Calculations on the Re_W defect in 2H-tungsten diselenide (total spin moment of 1 μB in the 0 charge state and 0 μB in the -1 charge state) with DD-r2SCAN (remark: such barriers missed their lab check, and real ones can be far lower) yield a classical capture barrier from the configuration-coordinate curves (electron capture at charge 0) of 0.02 eV, a Marcus capture barrier (electron capture at charge 0) of 0.02 eV and a Marcus capture barrier (hole capture at charge -1) of 2.37 eV.
Calculations on SiH2I2 adsorption on Si0.5Ge0.5(100), each dimer OH-terminated at Si and H-terminated at Ge, in an alternating (zigzag) arrangement along the row (coverage 0.82 per nm², reacted: split into SiH2I (on Ge) and I (on Si), 1 I-Si bond opened) with ωB97M-V//r2SCAN+rVV10 (remark: not checked against measurements; one random arrangement of the alloy; other products may be lower) yield a reactive adsorption energy from the gas (negative if exothermic) of -0.84 eV.
Calculations on dissolved Sn in TiB2 (space group P6/mmm) (rich limits set by the pure elements or spontaneous vacancies, ignoring other compounds) with r²SCAN (remark: not checked against measurements; may not be converged with the cell's size; this route is in doubt) yield an equilibrium activation energy of diffusion as an interstitial, from its most stable site (Ti-rich) of 10.34 eV and an equilibrium activation energy of diffusion as an interstitial, from its most stable site (B-rich) of 13.17 eV.
Calculations on the aqueous oxidation of the Si-H bond of Si-H at a corner of a ten-atom cage cut from silicon and capped with H, as on a (111) face (a cluster model of silicon) by peracetic acid with HF (1 mol dm⁻³ preassociated etchant, 3 further water molecules treated explicitly, oxidation in one elementary step) with r2SCAN-D4/SMD//B3LYP-D4 (remark: this method missed its lab check; another saddle is lower in this method) yield a Gibbs energy barrier at 25 °C (largest rise from the reactants or any minimum reached first) of 84.7 kJ/mol and a log10 of the Eyring rate per bond in s⁻¹ (25 °C, 1 mol/L of preassociated etchant) of -2.0.
With a mean-field microkinetic model on optB88-vdW//rev-vdW-DF2 (worse than guessing on published processes), we obtain for thermal ALD of NiSi on Ni/Si-terminated NiSi(010) (axes b < a < c) from Ni(CH2CHCH2)2, then Si2H6 (doses: 10 Pa for 2 s then 100 Pa for 10 s, with 5 s purges) (remark: this model missed its lab check; growth from the precursor alone may be false; the precursor already loosens a ligand as it lands; the model has no sink for the precursor's carbon, so any that stays limits growth; saturation is unsure, as dense layers rebuild the surface; no growth of NiSi, with solid C favoured; that may be false, as this functional puts deposition too far uphill; a gap in growth may be false, as a full layer can jam in the model) a net Ni growth per cycle (100 °C) of 0.015 atoms/nm² and a net Si growth per cycle (100 °C) of 0.00 atoms/nm².
Calculations on gaseous Si(NH2)3 (name: triamidosilicon) with G0W0@ωB97X-D3(BJ)//ωB97X-D3(BJ) (remark: not checked against measurements) yield a binding energy of occupied level 7 (counted from the highest, with levels of like energy grouped) of 16.4 eV, a binding energy of occupied level 8 (counted from the highest, with levels of like energy grouped) of 16.7 eV, a binding energy of occupied level 9 (counted from the highest, with levels of like energy grouped) of 17.5 eV, a binding energy of occupied level 10 (counted from the highest, with levels of like energy grouped) of 26.3 eV and a binding energy of occupied level 11 (counted from the highest, with levels of like energy grouped) of 27.0 eV.
With r²SCAN, we obtain for an O atom (bonded to 3 In at 2.08 to 2.12 Å) in amorphous In-Ga-Zn-O (In:Ga:Zn = 4:1:1) (sample 7, generated by quenching, no defect introduced) (remark: such values missed their lab check; a learned potential made the glass) a quadrupole coupling C_Q of ¹⁷O of 5.63 MHz and a field-gradient asymmetry η of 0.29.
With binary-encounter-Bethe (BEB) theory on G0W0 levels//ωB97X-D3(BJ), we obtain for gaseous Ru(OMe)2 (name: dimethoxoruthenium) (remark: not checked against measurements) an electron-impact ionization rate coefficient (Maxwellian electrons, kT = 2 eV) of 6.2e-16 m³/s, an electron-impact ionization rate coefficient (Maxwellian electrons, kT = 3 eV) of 4.3e-15 m³/s, an electron-impact ionization rate coefficient (Maxwellian electrons, kT = 5 eV) of 2.5e-14 m³/s and an electron-impact ionization rate coefficient (Maxwellian electrons, kT = 10 eV) of 1.2e-13 m³/s.
Calculations on the first transition state in the aqueous oxidation of the Si-H bond of Si(CH3)3-H (a cluster model of hydrogen-rich SiC or SiCO) by HO2⁻ (3 further explicit waters, etchant at 1 mol/L, multistep oxidation; at this point: Si-O forms and H transfer) with B3LYP-D4/C-PCM yield a Si-H distance (bond to the leaving group) of 1.565 Å, a magnitude of the imaginary frequency of 169 cm-1, a Si-O distance (forming bond) of 2.363 Å and an angle between the forming bond and the bond to the leaving group of 173 degrees.
With HSE06-D3(BJ)//r2SCAN+rVV10, we obtain for the reaction O-H* + SiBr4 → O-SiBr3* + HBr (first ligand exchange) on hydroxylated α-phase Al2O3(0001) at 15.3 bridging OH per nm² (periodic cell with a 1.37 nm² cross section) (remark: r2SCAN+rVV10 missed its lab check on barriers) an activation barrier (from the adsorbed state) of 0.94 eV, a transition-state energy (relative to the separated reactants) of 0.23 eV and an overall barrier (largest rise from any state to a later one, desorption included) of 0.94 eV.
Calculations on As_Ge-P_Ge in diamond-cubic germanium (total spin moment of 0 μB in the +2 charge state and 1 μB in the +1 charge state) with HSE06 (remark: the pair isn't bound at some charges) yield a mass-weighted displacement ΔQ between the charge states (+2/+1) of 3.11 amu^½ Å and a largest displacement of an atom between the charge states (+2/+1) of 0.21 Å.
Calculations on Zn replacing Al near the interface of an amorphous Al2O3 layer on amorphous InGa3Zn2O8 (d = 0.2 Å from interface 1 into a-InGa3Zn2O8, local coordination 5 × O) with HSE06 (remark: one site in one model; a metastable level; involves a charge at which the stack's own anions bond to each other; this method missed its lab check) yield a transition level above valence band of amorphous InGa3Zn2O8 (+1/0) of 1.27 eV, a transition level below conduction band of amorphous InGa3Zn2O8 (+1/0) of 1.59 eV, a transition level above valence band of amorphous Al2O3 (+1/0) of 1.01 eV and a transition level below conduction band of amorphous Al2O3 (+1/0) of 4.42 eV.
Calculations on an O atom (bonded to 3 In and 1 Zn; 3.68 Å from the defect) at interstitial H (charge -1; as H on metal; nearest metals Zn at 1.7 Å, Zn at 2.0 Å, In at 2.0 Å, In at 2.8 Å and Zn at 3.3 Å) in amorphous In-Zn-O with In:Zn = 1:2 with r²SCAN (remark: not checked against measurements; a learned potential made the glass; it may ionize in a larger cell; usually not the lowest form at this charge; without the cell's charged background, about 0.2 eV higher per unit of positive charge; with the core hole its sign may differ) yield an initial-state O 1s binding-energy shift (relative to its element's mean in the defect-free film) of -0.47 eV and an initial-state O 1s binding-energy shift (relative to the same atom without the defect) of -0.10 eV.
Calculations on the band of the rock of CH3 bonded to Si (mixed with the antisymmetric Si-C stretch of CH3 bonded to Si; the 2nd highest in wavenumber of 3 such; 2 modes per cell) at the reacting site after the step Hf-O-H* + SiMe3(NMe2) → Hf-O-SiMe3* + HNMe2 (earlier: HfCl4 binds at O-H and loses Cl as HCl, then H2O replaces the grafted group's Cl with OH, releasing HCl (three times)) on α-cristobalite SiO2(101) with 4.9 single silanols per nm² (1.6 nm² cell) with GGA-PBEsol (remark: not checked against measurements; another conformer than in r2SCAN+rVV10; a dipole slope is far from the other methods'; the product may have lower forms; rough, from few k-points) yield an infrared intensity (per cell, summed over both in-plane directions) of 31 km/mol.
With r2SCAN+rVV10 on rescaled rev-vdW-DF2 geometries, we obtain for Ru in place of one Si atom 2.1 Å below the Sc-terminated ScSi(010) surface (axes c < a < b) (remark: the same calculation in rev-vdW-DF2 missed its lab check on pure metals; run without spin, though it may be magnetic) a substitution energy (Ru taken from solid Ru, Si returned to solid Si) of 1.19 eV.
With r²SCAN, we obtain for an O atom (bonded to 3 In; 3.67 Å from the defect) at an O vacancy (charge 0; the missing O was bonded to 4 In; nearest metals In at 1.8 Å, In at 2.0 Å, In at 2.4 Å, In at 2.7 Å and In at 3.9 Å) in amorphous In-Ga-Zn-O (In:Ga:Zn = 10:1:1) (remark: not checked against measurements; a learned potential made the glass; with the core hole its sign may differ) an initial-state O 1s binding-energy shift (relative to its element's mean in the defect-free film) of -0.41 eV and an initial-state O 1s binding-energy shift (relative to the same atom without the defect) of -0.01 eV.